{"formula": "polar Pca2₁ ZrO2 containing Gd on 12.5% of cation sites together with compensating O-site vacancies on 3.12% of O sites", "case": "(111) epitaxial film, +2% biaxial strain, alloy modeled by one Zr28Gd4O62 SQS", "xc": "HSE06 on r²SCAN+rVV10 geometries", "remark": "not checked against measurements; the polar phase is strongly distorted; a more distorted form of the stress-free polar phase is lower; 4f levels left out", "calculated electronic band gap (counting any defect levels) [eV]": 5.1}
{"formula": "isolated slab with 8 metal-atom layers built from bulk ferroelectric Pca21 ZrO2 in the (011) orientation", "case": "ε_biaxial = -3%, 1 OH⁻(ads) on P+ and 1 H⁺(ads) on P− per cell of area 36 Å², polar axis ∥ [001]", "xc": "r²SCAN+rVV10", "remark": "not checked against measurements; it may have no barrier to the lower form; only metastable", "expansion (+) or contraction (−) of the 7–8 cation layer spacing relative to bulk (numbering starts at the face the polarization points toward) [%]": -12.7}
{"formula": "amorphous SiO2 surface with an OH density of 4.1 nm⁻²", "case": "reaction [CH3O3S]* + Mo(CO)6 → [CH3O3S]Mo(CO)5* + CO at a full inhibitor layer of methanesulfonic acid (bound by MeSO3H + OH* → CH3SO3* + H2O; 3.4 per nm²), less one molecule per cell,, 1.45 nm² surface unit cell, gas-phase pressure of 10 Pa", "xc": "transition-state theory on ωB97M-V//r²SCAN+rVV10", "remark": "not checked against measurements; one patch of a glass that a learned potential made; the slab has a lower form; with estimated vibrations", "log10 of the surface reaction rate constant relative to the adsorbed state, k in s⁻¹, T = 250 °C": -1.4}
{"formula": "beta-Ga2O3", "sg": "C2/m", "case": "substitutional carbon impurity at the oxygen site (CO), O site with Ga coordination number 3 and average bond distance 1.87 Å, supercell moment 0 μB for charge 0, 1 μB for charge -1", "xc": "DFT-HSE06", "remark": "the host also self-traps holes; such energies were too low in their lab check", "vertical luminescence energy for valence-band hole capture, initial defect charge -1 [eV]": 1.98}
{"formula": "tetragonal (P42/nmc) HfO2 co-doped with Al on 6.25% and Sc on 6.25% of the cation sites, with compensating vacancies on 3.12% of the O sites", "case": "cell and ions relaxed to zero stress, single Hf28Al2Sc2O62 SQS cell", "xc": "DFT-r2SCAN", "remark": "not checked against measurements; the tetragonal cell is distorted, and is tetragonal only on average", "min(a_pc, b_pc, c_pc) [Å]": 5.056, "middle pseudocubic lattice parameter [Å]": 5.076, "max(a_pc, b_pc, c_pc) [Å]": 5.151}
{"formula": "one Mn atom on free-standing monolayer h-BN with a Stone-Wales defect", "case": "where it lands from below", "xc": "r²SCAN+rVV10", "remark": "this method missed its lab check; the atom heals the defect", "out-of-plane position relative to the sheet center plane [Å]": -3.45}
{"formula": "monoclinic (P21/c) ZrO2 with La on 12.5% of the cation sites and compensating vacancies on 3.12% of the O sites, with the dopants clustered on neighbouring sites", "case": "Zr28La4O62 periodic cell, no epitaxial constraint, relaxed lattice", "xc": "r²SCAN+rVV10", "remark": "not checked against measurements; a more distorted form of the stress-free monoclinic phase is lower", "K_VRH [GPa]": 166, "Hill shear modulus, G_H [GPa]": 75}
{"formula": "the gas-phase reaction Ga(iPr)3 → Ga(iPr)2 + iPr", "xc": "ωB97M(2)//PBE0-D3(BJ)", "remark": "not checked against measurements", "bond dissociation enthalpy at 298 K [kJ/mol]": 278.1}
{"formula": "oxidation of the Si-Si bond in the silicon cluster model SiH(SiH3)2-SiH3 by aqueous H2O2/NH3", "case": "3 extra waters included explicitly, relative to the preassociated etchant at 1 M, multistep oxidation path", "xc": "ωB97M-V/SMD//B3LYP-D4", "remark": "this method missed its lab check; the change with temperature is unreliable", "overall free-energy barrier ΔG‡ (80 °C, largest climb from the reactants or any earlier minimum) [kJ/mol]": 98.0, "log10 of the per-bond transition state theory rate in s⁻¹ at 80 °C with 1 M preformed etchant complex": -1.6}
{"formula": "loss of the CH3C(CH2)(CH3)N ligand from Mo(CH3C(CH2)(CH3)N)* to the Mo(110) surface, leaving Mo*", "xc": "RPBE//rev-vdW-DF2", "remark": "this method puts whole depositions too far uphill", "reaction energy relative to isolated adsorbed species, without coadsorbate interactions [eV]": -0.29}
{"formula": "GaInZnO4", "sg": "R3m", "case": "nitrogen in an interstitial position (N_{i})", "xc": "DFT-r2SCAN", "shortest N–O bond length, q = +3 [Å]": 1.25, "shortest N–O bond length, q = +2 [Å]": 1.35, "shortest N–O bond length, q = +1 [Å]": 1.28, "shortest N–O bond length, q = 0 [Å]": 1.34}
{"formula": "gas-phase dissociative electron attachment e⁻ + C3H8 → iPr⁻ + H", "case": "parent molecule: propane", "xc": "r²SCAN-D4//ωB97X-D3(BJ)", "remark": "not checked against measurements", "E_th (thermochemical, 0 K) [eV]": 4.31}
{"formula": "H-covered Si(110) with one H adsorbed on each first-layer Si atom", "case": "recoil ejection of SiH from the surface, 10.53 eV of recoil energy imparted along the outward normal to the entire SiH moiety, attached via 3 Si–Si bonds with its Si lying 1.22 Å beneath the topmost atom, 1.25 nm² simulation cell, 0 K, single run", "xc": "r²SCAN molecular dynamics", "vertical displacement of SiH at 6.55 fs [Å]": 0.54, "vertical displacement of SiH at 13.41 fs [Å]": 1.05, "vertical displacement of SiH at 21.27 fs [Å]": 1.57, "vertical displacement of SiH at 29.22 fs [Å]": 2.00, "vertical displacement of SiH at 42.22 fs [Å]": 2.57, "vertical displacement of SiH at 55.64 fs [Å]": 3.01}
{"formula": "anatase (TiO2)", "case": "manganese in an interstitial position (Mn_{i})", "xc": "r²SCAN with HSE06 band edges", "remark": "a lower state may be missing; less sure for a partly filled d or f shell; the host's gap is unsure", "trap level E_t − E_v (4+/3+) [eV]": 1.63, "trap depth E_c − E_t (4+/3+) [eV]": 2.00, "trap level E_t − E_v (3+/2+) [eV]": 3.42, "trap depth E_c − E_t (3+/2+) [eV]": 0.21}
{"formula": "amorphous indium gallium zinc oxide with an atomic ratio of In:Ga:Zn = 4:2:3", "case": "O atom (bonded to 1 In and 2 Zn; 3.31 Å from the defect) at an O vacancy holding one H (charge -1; as H on metal; the missing O was bonded to 2 In and 2 Zn; nearest metals Zn at 1.8 Å, Zn at 1.9 Å, In at 2.1 Å, In at 2.5 Å and Zn at 3.6 Å)", "xc": "LAK on r²SCAN geometries", "remark": "such values missed their lab check; a learned potential made the glass; it may ionize in a larger cell; metals trap two of the electrons, and in HSE06 such forms are almost never as stable as charge +1", "oxygen-17 quadrupolar coupling C_Q [MHz]": 5.19}
{"formula": "gas-phase reaction CaF2 → CaF + F", "xc": "ωB97M(2)//PBE0-D3(BJ)", "remark": "not checked against measurements", "bond dissociation enthalpy at 298 K [kJ/mol]": 569.9}
{"formula": "an isolated pair of neutral Al and W atoms", "case": "lowest electronic state found, positive if the W end is positive", "xc": "scalar-relativistic r²SCAN", "dipole moment at a separation of 2 Å [D]": 0.99, "dipole moment at a separation of 2.2 Å [D]": 1.13, "dipole moment at a separation of 2.4 Å [D]": 1.09}
{"formula": "a shorted capacitor of tetragonal (P4mm) PbTiO3 (001) between SrO-ended SrRuO3(001) electrodes", "case": "17 cation planes thick, ending in TiO2, cubic perovskite SrRuO3 strained to fit the film, abrupt single-domain model, with Hf in place of all the outermost cations at its top interface", "xc": "TASK on r²SCAN+rVV10 geometries", "remark": "not checked against measurements; sensitive to spin; a band edge is near the Fermi level in r2SCAN+rVV10, so carriers may spill into the film; carriers spilled into the film in r2SCAN+rVV10, so barriers and fields reflect a pinned band edge, not the interface; such voltages were far off in lab checks, mostly with the wrong sign", "V_bi at D = 0 (top electron barrier minus bottom) [V]": -0.09}
{"formula": "amorphous indium gallium zinc oxide with an atomic ratio of In:Ga:Zn = 1:2:1", "case": "Zn atom (neighbours O at 1.91, 1.94 and 2.00 Å; H at 1.71 Å; nearest metal Ga at 2.86 Å; 1.71 Å from the defect) at an O vacancy holding two H (charge +2; as one H on metal and a hydroxyl; the missing O was bonded to 1 Ga and 3 Zn; nearest metals Zn at 1.8 Å, Zn at 1.9 Å, Zn at 2.1 Å, Ga at 2.4 Å and In at 3.4 Å)", "xc": "HSE06 ΔSCF on r²SCAN geometries", "remark": "not checked against measurements; a learned potential made the glass; without the cell's charged background, about 0.2 eV higher per unit of positive charge", "Zn 2p chemical shift in binding energy, referenced to the average of all Zn sites in the defect-free film [eV]": 0.41}
{"formula": "(10-10)-plane 180° domain wall of wz-AlN", "case": "zigzag polarity-inversion boundary (IDB*), -4% strain along both axes perpendicular to the polar axis", "xc": "DFT-PBEsol", "remark": "not checked against measurements", "domain wall formation energy (DWE) [mJ/m²]": 300.5, "E_a for one-step motion of the whole domain wall, per unit area [mJ/m²]": 767.7, "change in polarization across the domain wall [μC/cm²]": 308.6}
{"formula": "4H-SiC", "sg": "P63mc", "case": "interstitial Co, 4H polytype, charge 0, spin 1/2, about Cs symmetry, nucleus: Co with 4 C at 1.94 to 2.03 Å and 6 Si at 2.20 to 2.32 Å, part of the defect and with the most spin", "xc": "PBEsol on HSE06 geometries", "remark": "not checked against measurements; this charge is never the stable one", "C_Q(⁵⁹Co) [MHz]": 79.8}
{"formula": "NiSi", "sg": "Pnma", "case": "MnP-type structure, axes b < a < c, in tension along [101], other stresses relaxed", "xc": "DFT-r2SCAN", "remark": "past the peak, where the crystal may have given way", "strain perpendicular to both the pulling direction and [010] at 4.1% axial extension [%]": 1.9}
{"formula": "Ni4LaB", "sg": "P6/mmm", "case": "structure optimized with r2SCAN", "xc": "DFT-HSE06", "ballistic conductance per unit area across the (0001) plane [×10¹⁵ S/m²]": 0.640, "ballistic conductance per unit area across the (10-10) plane [×10¹⁵ S/m²]": 0.258, "ballistic conductance per unit area across the (11-20) plane [×10¹⁵ S/m²]": 0.260, "ballistic conductance per unit area across the (10-11) plane [×10¹⁵ S/m²]": 0.412}
{"formula": "pseudomorphic Co film on Rh(100)", "xc": "r²SCAN+rVV10", "remark": "this method missed its lab check on wetting", "first-layer binding energy per atom with respect to isolated gas-phase atoms (positive if bound) [eV]": 4.98, "energy of the substrate-capped first monolayer relative to the uncapped overlayer, per film atom [eV]": -0.02}